PBEsol predicts that a neutral Pd vacancy defect (site 1 of 3) in Fe4 Pd3 Pt1 in Cmmm (32-atom cell, chemical potentials of the pure elements) has a formation energy of 2.36 eV. r2SCAN+SOC gives a neutral Se vacancy defect (site 2 of 3) in a sheet of Se4 Sn1 Zr1 (36-atom cell, chemical potentials of the pure elements) (remark: doubtful: it includes the strain energy of another functional's geometry) a formation energy of 2.34 eV. HSE06+D3(BJ) gives a neutral Se interstitial in WSSe in Pmma (24-atom cell, from the pure elements) (remark: doubtful: it includes the strain energy of another functional's geometry) a formation energy of 2.35 eV. r2SCAN+D3(BJ) predicts that a neutral Zn vacancy (site 2 of 3) in CaAg2Zn9 in C2/m (36-atom cell, from the pure elements) has a formation energy of 0.87 eV.